Computed values

When CH2C* → CHC* + H* on Ni(111) is calculated with rev-vdW-DF2 (remark: not checked against measurements), the reaction energy (each species adsorbed separately) is -0.03 eV.
We ran RPBE//rev-vdW-DF2 on the reaction cyclo[CH(SiCl)CHCHCHCH]* → (Cp)* + SiCl* on Co/Si-terminated CoSi2(110) (remark: not checked against measurements) and found that its reaction energy (each species adsorbed separately) is -0.50 eV.
When the reaction HfCl4 → HfCl4* (between the inhibitors) at a full inhibitor layer of (dimethylamino)trimethylsilane (bound by SiMe3(NMe2) + H* → SiC3H9* + C2H7N; 3.4 per nm²), less one molecule per cell, on amorphous InGaZnO4 with 6.9 OH per nm² (1.16 nm² cell) is calculated with ωB97M-V//r²SCAN+rVV10 (remark: not checked against measurements; one patch of a glass that a learned potential made; the slab has a lower form), the reaction energy (from the separated reactants to the adsorbed products) is -2.44 eV.
When the etch step (*Si)SiCl3 + *Si-Cl → *Si-*Si + SiCl4(g), where the two that stay were already bonded before the step (SiCl4 leaving, with a neighbour's Cl; once the site has reacted with 2 HCl) on Si(100)-(2×1), with one Cl on each dimer atom (1.18 nm² cell) is calculated with HSE06-D3(BJ)//r²SCAN+rVV10 with a ωB97M-V cluster correction (remark: not checked against measurements; includes the strain of a crowded layer), the reaction energy (to the adsorbed products, before desorption) is 0.79 eV.
When the reaction pyridine → C5H4N* + H* (by C-H scission) on amorphous MoO3 with 4.1 OH per nm² (a model of molybdenum's native oxide) (1.46 nm² cell) is calculated with optB88-vdW//r²SCAN+rVV10 (remark: not checked against measurements; one patch of a glass that a learned potential made), the reaction energy (from the separated reactants to the adsorbed products) is -0.85 eV.
When the reaction Hf-N-H* + TaCl5 → Hf-N-TaCl4* + HCl (next cycle's ligand exchange; following N-H* + HfCl4 → N-HfCl3* + HCl and then N-HfCl3* + NH3 → N-HfCl2(NH2)* + HCl and then N-HfCl2(NH2)* + NH3 → N-HfCl(NH2)2* + HCl and then N-HfCl(NH2)2* + NH3 → N-Hf(NH2)3* + HCl; the grafted Hf is bonded to one N and two NH2 of the surface) on beta-Si3N4 (0001) surface, 6.0 NH2/nm² + 6.0 NH/nm² (1.50 nm² cell) is calculated with HSE06-D3(BJ)//r²SCAN+rVV10 (remark: not checked against measurements), the reaction energy (from the separated reactants to the separated products) is -1.05 eV, the reaction energy (from the separated reactants to the separated products, at the best site found) is -1.62 eV, the reaction energy (from the separated reactants to the adsorbed products, before desorption) is -2.81 eV and the desorption energy of the gaseous product is 1.75 eV.
When the reaction Si-N + NH3 → Si-NH2 + H-N of one molecule with one Si-N bond in hydrogenated amorphous silicon carbonitride (SiCN:H) with 39% H (modelled as Si36N22C28H54) (at one 1.77 Å bond picked as typical, with the attacked Si bonded to 1 N and 3 C, and the leaving N to 3 Si at angles of 113° and 119° to the bond) is calculated with PBE0-D3(BJ) on r²SCAN+rVV10 geometries (remark: the same calculation in r2SCAN+rVV10 missed its lab check on reaction energies; the glass is a bond-switching model), the reaction energy (from the free gas and the empty glass, negative if favourable) is 1.20 eV.
When the etch step *MgBr + HBr(g) → *MgBr-Br + H (on 1 O) (HBr splitting its H-Br bond; once the site has reacted with 1 HBr) on bare MgO(100) (1.41 nm² cell) is calculated with rev-vdW-DF2//r²SCAN+rVV10 (remark: not checked against measurements; other bonds change too; the product isn't quite the equation's), the reaction energy (from the separated reactants to the product) is -1.01 eV.
We ran rev-vdW-DF2//r²SCAN+rVV10 on the etch step (*Ge)(*Si)SiF2 + F(g) → (*Si)SiF3 + *Ge• (F• breaking the Si-Ge back bond, from the Si side; once the site has reacted with 1 F2) on Si0.5Ge0.5(100)-(2×1) surface, each dimer atom capped by one F (at a site where one Si atom starts bonded to F at 1.59, F at 1.59, Si at 2.34, Ge at 2.38 Å, 1.22 nm² cell) (remark: not checked against measurements; its electronic state is in doubt; one random arrangement of the alloy) and found that its reaction energy (from the separated reactants to the product) is -4.22 eV.
We ran RPBE//r²SCAN+rVV10 on the reaction PhSH → SPh* + H* (by S-H scission; PhSH = benzenethiol) on clean (0001) surface of ruthenium (1.01 nm² cell) (remark: not checked against measurements) and found that its reaction energy (from the separated reactants to the adsorbed products, with the surface annealed) is -2.26 eV.
When the reaction [C4H9S]* + Ru(EtCp)2 → EtCp* + [C4H9S]Ru(EtCp) (Ru(EtCp)2 = bis(ethylcyclopentadienyl)ruthenium) at a full inhibitor layer of butanethiol (bound by BuSH + OH* → C4H9S* + H2O; 3.1 per nm²), less one molecule per cell, on a-Ta2O5 (4.7 OH/nm²) (1.27 nm² cell) is calculated with rev-vdW-DF2//r²SCAN+rVV10 (remark: not checked against measurements; one patch of a glass that a learned potential made; the slab has a lower form), the reaction energy (from the separated reactants to the separated products) is 1.36 eV.
We ran r²SCAN+rVV10//rev-vdW-DF2 on breakdown of Rh(C2H4)Cl2 already adsorbed on rhodium (111) into RhCl2* and C2H4* (remark: this method puts whole depositions too far uphill; the slab's lower magnetic state isn't used) and found that its reaction energy (each species adsorbed separately) is -0.09 eV.
When the reaction O-H* + HfI4 → O-HfI3* + HI at a full inhibitor layer of bis(dimethylamino)dimethylsilane (bound by SiMe2(NMe2)2 + H* → SiC4H12N* + C2H7N; 2.1 per nm²), less one molecule per cell, on a-SiO2 (4.1 OH/nm²) (1.45 nm² cell) is calculated with rev-vdW-DF2//r²SCAN+rVV10 (remark: not checked against measurements; one patch of a glass that a learned potential made; the reference layer relaxed to a lower form; the slab has a lower form), the reaction energy (from the separated reactants to the adsorbed products) is -0.22 eV.
We ran RPBE//rev-vdW-DF2 on cyclo[CH(SiCl2)CHCHCHCH]* ⟶ (Cp)* + SiCl2* on NbSi2(10-12) with Si termination (remark: not checked against measurements) and found that its reaction energy (each species adsorbed separately) is -0.28 eV.
When the reaction CO* → C* + O* on Al/Co-terminated CoAl(110) is calculated with RPBE//rev-vdW-DF2 (remark: not checked against measurements), the reaction energy (each species adsorbed separately) is 0.87 eV.
When breakdown of WO2(CH3)Cl already adsorbed on tungsten (110) into WO2Cl* and CH3* is calculated with RPBE//rev-vdW-DF2 (remark: this method puts whole depositions too far uphill), the reaction energy (each species adsorbed separately) is -0.31 eV.
We ran RPBE//rev-vdW-DF2 on Ta–Cl bond cleavage in adsorbed TaCl, leaving Ta* and Cl*, on Al3Ta(110) with Al termination (remark: this method puts whole depositions too far uphill) and found that its reaction energy (each species adsorbed separately) is 0.90 eV.
We ran r²SCAN+rVV10//rev-vdW-DF2 on Al(CH3CH(CH2)CH3)(Cp)* decomposition to Al(Cp)* and CH3CH(CH2)CH3* on NiAl(110) (Al/Ni-terminated) (remark: this method puts whole depositions too far uphill) and found that its reaction energy (each species adsorbed separately) is -0.28 eV.
When the reaction CH3C(CH2)CH3* → CH3C(CH2)CH2* + H* on Al/Sc-terminated Al3Sc(111) is calculated with r²SCAN+rVV10//rev-vdW-DF2 (remark: not checked against measurements), the reaction energy (each species adsorbed separately) is -0.21 eV.
We ran RPBE//rev-vdW-DF2 on CH2CHCH* → CH2CHC* + H* on Ir(111) (remark: not checked against measurements) and found that its reaction energy (each species adsorbed separately) is -0.17 eV.
When the etch step Br2(g) → Br (on 1 Hf) + Br (on 2 Hf and 1 O) (Br2 breaking its Br-Br bond) on bare a-HfO2 slab (1.19 nm² cell) is calculated with HSE06-D3(BJ)//r²SCAN+rVV10 (remark: not checked against measurements; one patch of a glass that a learned potential made), the reaction energy (from the separated reactants to the product) is -1.24 eV.
When NH3(ads) → NH2(ads) + H(ads) on Si-terminated IrSi(011) (axes b < a < c) is calculated with optB88-vdW//rev-vdW-DF2 (remark: not checked against measurements), the reaction energy (each species adsorbed separately) is -0.03 eV.
We ran r²SCAN+rVV10//rev-vdW-DF2 on cyclo[CH(SiI3)CHCHCHCH]* → cyclo[CH(SiI2)CHCHCHCH]* + I* on Ru/Si-terminated CsCl-type RuSi(110) (remark: not checked against measurements) and found that its reaction energy (each species adsorbed separately) is -2.09 eV.
We ran optB88-vdW//rev-vdW-DF2 on the reaction CH2CHCHCCH2* → CH2CCHCCH2* + H* on Ni/Si-terminated NiSi(010) (axes b < a < c) (remark: not checked against measurements) and found that its reaction energy (each species adsorbed separately) is 0.05 eV.